DFT results

1. Si dangling bond (backed by three O) with added H near the interface of SiO2 on Si(001) (model 4), 3.3 Å into the a-SiO2 from interface 1: r²SCAN (remark: one site in one model; its depth differs with its charge; a lower structure may be missing; the same calculation in HSE06 missed its lab check) hydrogen binding energy referenced to the free atom for a Fermi level at the silicon valence band edge (positive when bound) 3.77 eV, BE relative to gas-phase atomic H (EF = (EC + EV)/2 of Si, positive = favorable binding) 4.15 eV
2. V_O with added H near the a-HfO2/a-InGaZn4O7 interface, 1.8 Å into the a-HfO2 from interface 1: HSE06 (remark: one site in one model; the defect moves or rebonds away from this site; a lower structure may be missing; the passivant doesn't stay bonded at the defect; not checked against measurements) energy released on binding a free H atom, with the Fermi level at the valence-band maximum of amorphous InGaZn4O7 5.39 eV, binding energy of H relative to a free H atom (positive if bound), Fermi level at midgap of amorphous InGaZn4O7 4.15 eV, detachment energy of hydrogen as a free atom when the Fermi level lies at the conduction band edge of amorphous InGaZn4O7 2.91 eV
3. near-interface Ti_Ga plus H in an a-HfO2/a-InGa3Zn2O8 stack, 3.0 Å into the a-InGa3Zn2O8 from interface 1: HSE06 (remark: one site in one model; includes a wider rearrangement of the stack; not checked against measurements) energy released on binding a free H atom, with the Fermi level at the valence-band maximum of amorphous InGa3Zn2O8 5.83 eV, binding energy of H relative to a free H atom (positive if bound), Fermi level at midgap of amorphous InGa3Zn2O8 4.40 eV, detachment energy of hydrogen as a free atom when the Fermi level lies at the conduction band edge of amorphous InGa3Zn2O8 2.97 eV
4. W on Ga's site with added H near the interface of amorphous SiO2 on amorphous InGaZnO4 (model 2), 6.8 Å into the a-InGaZnO4 from interface 1: r²SCAN (remark: one site in one model; includes a wider rearrangement of the stack; an unsure charge correction; not checked against measurements) energy released on binding a free H atom, with the Fermi level at the valence-band maximum of amorphous InGaZnO4 5.08 eV, binding energy of H relative to a free H atom (positive if bound), Fermi level at midgap of amorphous InGaZnO4 4.32 eV, detachment energy of hydrogen as a free atom when the Fermi level lies at the conduction band edge of amorphous InGaZnO4 3.57 eV
5. near-interface Sn_Ga plus H in an a-Al2O3/a-InGa3Zn2O8 stack, 6.3 Å into the a-InGa3Zn2O8 from interface 1: HISS (remark: one site in one model; not checked against measurements) E_bind of H (isolated-atom reference, positive = stable against loss of the atom), same charge +1 with and without the atom 1.22 eV
6. Cu substituting for In, with extra H, close to the interface of amorphous Al2O3 with bixbyite-type In2O3(001), 3.7 Å from interface 1, on the bixbyite In2O3 side: r²SCAN (remark: one site in one model; not checked against measurements) E_bind of H (isolated-atom reference, positive = stable against loss of the atom), same charge 0 with and without the atom 4.01 eV, E_bind of H (isolated-atom reference, positive = stable against loss of the atom), same charge -1 with and without the atom 2.73 eV, Eb(H) (isolated-atom reference, EF = EV of bixbyite In2O3, positive if bound) 4.80 eV, energy released on binding a free H atom with the Fermi level in the middle of the band gap of bixbyite In2O3 4.01 eV, hydrogen binding energy referenced to the isolated atom in the n-type limit (Fermi energy at the CBM of bixbyite In2O3, positive if favorable) 3.69 eV
7. Si on Zn's site with added H near the interface of amorphous Al2O3 on amorphous InGaZn4O7, 2.6 Å into the amorphous InGaZn4O7 from interface 1: HSE06 (remark: one site in one model; not checked against measurements) E_bind of H (isolated-atom reference, positive = stable against loss of the atom), same charge +2 with and without the atom 1.81 eV, detachment energy of hydrogen as a free atom when the Fermi level lies at the conduction band edge of amorphous InGaZn4O7 2.38 eV
8. O DB (two Al backbonds) + H near the a-Al2O3/ML-MoS2 interface, 2.0 Å into the a-Al2O3 from interface 2: HISS (remark: one site in one model; a lower structure may be missing; a lower state of another sort isn't counted; not checked against measurements) E_bind of H (isolated-atom reference, positive = stable against loss of the atom), same charge 0 with and without the atom 5.32 eV, binding energy (positive if bound) relative to a free H atom (Fermi level at mid-gap of monolayer MoS2) 4.80 eV, binding energy (positive if bound) relative to a free H atom (Fermi level at the CBM of monolayer MoS2) 3.73 eV
9. an O vacancy with added H near the interface of orthorhombic Hf0.5Zr0.5O2(100) on amorphous SiO2, 0.3 Å into the orthorhombic Hf0.5Zr0.5O2 from interface 1: HISS (remark: one site in one model; not checked against measurements) E_bind of H (isolated-atom reference, positive = stable against loss of the atom), same charge +1 with and without the atom 3.69 eV, E_bind of H (isolated-atom reference, positive = stable against loss of the atom), same charge 0 with and without the atom 1.87 eV
10. an O vacancy with added H near the interface of SiO2 on the polar faces of GaN, 0.7 Å into the amorphous SiO2 from interface 1, the Ga face, (0001), of GaN against SiO2: HISS (remark: one site in one model; not checked against measurements) E_bind of H (isolated-atom reference, positive = stable against loss of the atom), same charge +1 with and without the atom 3.82 eV, E_bind of H (isolated-atom reference, positive = stable against loss of the atom), same charge 0 with and without the atom 2.47 eV, binding energy with respect to free atomic hydrogen for a mid-gap Fermi level in GaN (positive means favourable) 3.34 eV
11. an O vacancy with added H near the interface of La-doped HfO2/SiO2 on Si(001), 0.2 Å into the amorphous HfO2 from interface 2, the first interface of SiO2 with HfO2: r²SCAN (remark: one site in one model; includes a wider rearrangement of the stack; not checked against measurements) E_bind of H (isolated-atom reference, positive = stable against loss of the atom), same charge +1 with and without the atom 3.51 eV
12. a Ge dangling bond (backed by two Si and one Ge) with added H near the interface of SiO2 on relaxed Si0.5Ge0.5(001), 1.4 Å into the Si0.5Ge0.5 from interface 1: HISS (remark: one site in one model; a lower structure may be missing; the same calculation in HSE06 missed its lab check) E_bind of H (isolated-atom reference, positive = stable against loss of the atom), same charge 0 with and without the atom 3.14 eV, H binding energy Eb (free-atom reference, EF at the Si0.5Ge0.5 VBM, positive = bound) 3.01 eV, binding energy with respect to free atomic hydrogen for a mid-gap Fermi level in Si0.5Ge0.5 (positive means favourable) 3.14 eV, energy gain on capture of a neutral H atom from vacuum (Fermi level at the Si0.5Ge0.5 conduction-band minimum, positive if exothermic) 2.85 eV
13. •Si≡C3 center with H added close to the interface of SiO2 with (1-100)-oriented 4H-SiC, depth 0.3 Å in 4H-SiC, interface 1: r²SCAN (remark: one site in one model; a lower structure may be missing; the same calculation in HSE06 missed its lab check) E_bind of H (isolated-atom reference, positive = stable against loss of the atom), same charge 0 with and without the atom 3.89 eV, H binding energy Eb (vs. free atom, positive = bound, EF at the 4H-SiC VBM) 2.80 eV, Eb vs. free H atom (EF = Ev + Eg/2 in 4H-SiC, > 0 if bound) 3.89 eV, H binding energy Eb (free-atom reference, positive if bound, EF at the 4H-SiC CBM) 3.83 eV
14. Si dangling bond (backed by three N) with added H near the interface of SiO2 on Si3N4 (model 2), 2.4 Å into the a-Si3N4 from interface 2: HSE06 (remark: one site in one model; a lower structure may be missing; not checked against measurements) E_bind of H (isolated-atom reference, positive = stable against loss of the atom), same charge 0 with and without the atom 4.07 eV, energy released on binding a free H atom, with the Fermi level at the valence-band maximum of amorphous Si3N4 2.96 eV, binding energy of H relative to a free H atom (positive if bound), Fermi level at midgap of amorphous Si3N4 4.07 eV, detachment energy of hydrogen as a free atom when the Fermi level lies at the conduction band edge of amorphous Si3N4 2.18 eV
15. H-decorated O vacancy close to the interface of HfO2 on Si(001), 0.3 Å into the amorphous HfO2 from interface 1, the upper (001) face of Si against HfO2: r²SCAN (remark: one site in one model; a lower structure may be missing; the passivant doesn't stay bonded at the defect; the defect moves or rebonds away from this site; not checked against measurements) E_bind of H (isolated-atom reference, positive = stable against loss of the atom), same charge +2 with and without the atom 3.93 eV
16. a Ge dangling bond (backed by two Ge and one O) with added H near the interface of Al2O3 on Ge(001), 0.2 Å into the Ge from interface 2, the lower (001) face of Ge against Al2O3: HSE06 (remark: one site in one model; a lower structure may be missing; not checked against measurements) E_bind of H (isolated-atom reference, positive = stable against loss of the atom), same charge 0 with and without the atom 2.88 eV, hydrogen binding energy referenced to the free atom for a Fermi level at the germanium valence band edge (positive when bound) 2.53 eV, BE relative to gas-phase atomic H (EF = (EC + EV)/2 of Ge, positive = favorable binding) 2.70 eV, binding energy relative to an isolated H atom with the Fermi level at the Ge conduction band minimum (positive = bound) 2.37 eV
17. V_O with added H near the a-Al2O3/a-InGaZnO4 interface, 0.7 Å into the a-InGaZnO4 from interface 2: HISS (remark: one site in one model; not checked against measurements) E_bind of H (isolated-atom reference, positive = stable against loss of the atom), same charge +1 with and without the atom 4.31 eV
18. N dangling bond (backed by three Al) with added H near the interface of Al2O3 on Al0.25Ga0.75N(0001), d = 1.3 Å into Al0.25Ga0.75N, interface 2: N-polar Al0.25Ga0.75N(000-1)/Al2O3: r²SCAN (remark: one site in one model; a lower structure may be missing; not checked against measurements) E_bind of H (isolated-atom reference, positive = stable against loss of the atom), same charge 0 with and without the atom 4.78 eV, H binding energy Eb (free-atom reference, EF at the Al0.25Ga0.75N VBM, positive = bound) 4.62 eV, binding energy with respect to free atomic hydrogen for a mid-gap Fermi level in Al0.25Ga0.75N (positive means favourable) 4.31 eV, energy gain on capture of a neutral H atom from vacuum (Fermi level at the Al0.25Ga0.75N conduction-band minimum, positive if exothermic) 2.87 eV
19. V_O with added H near the a-HfO2/a-In3GaZn2O8 interface, 2.0 Å into the a-HfO2 from interface 1: HISS (remark: one site in one model; a lower structure may be missing; the passivant doesn't stay bonded at the defect; its depth differs with its charge; not checked against measurements) energy released on binding a free H atom, with the Fermi level at the valence-band maximum of amorphous In3GaZn2O8 5.39 eV, binding energy of H relative to a free H atom (positive if bound), Fermi level at midgap of amorphous In3GaZn2O8 3.79 eV, detachment energy of hydrogen as a free atom when the Fermi level lies at the conduction band edge of amorphous In3GaZn2O8 2.20 eV
20. near-interface Al_In plus H in an a-Al2O3/a-In3GaZn2O8 stack, 6.6 Å into the a-In3GaZn2O8 from interface 1: HISS (remark: one site in one model; includes a wider rearrangement of the stack; not checked against measurements) energy released on binding a free H atom, with the Fermi level at the valence-band maximum of amorphous In3GaZn2O8 8.54 eV
21. N vacancy with added H near the interface of pseudomorphic Al0.25Ga0.75N on GaN(0001), d = 1.6 Å into GaN, interface 1: Ga-polar GaN(0001)/Al0.25Ga0.75N: HISS (remark: one site in one model; not checked against measurements) E_bind of H (isolated-atom reference, positive = stable against loss of the atom), same charge 0 with and without the atom 2.38 eV, energy gain on capture of a neutral H atom from vacuum (Fermi level at the GaN conduction-band minimum, positive if exothermic) 1.98 eV